Simulation summary

monoclinic ZnNi4O5 in C2/m, monoclinic was studied in r²SCAN+U, where its net magnetization equals 0.00 μB per atom.